Formula & Case & Method & Remark & Total EI cross section (70 eV) [Å²] & Total EI cross section (100 eV) [Å²] & Total EI cross section (200 eV) [Å²] & Total EI cross section (500 eV) [Å²] & Total EI cross section (1000 eV) [Å²] \\
\hline
gaseous Pd(OH) & name: hydroxopalladium & binary-encounter-Bethe (BEB) theory on G0W0 levels//ωB97X-D3(BJ) & not checked against measurements & 9.33 & 9.29 & 7.78 & 4.82 & 2.98 \\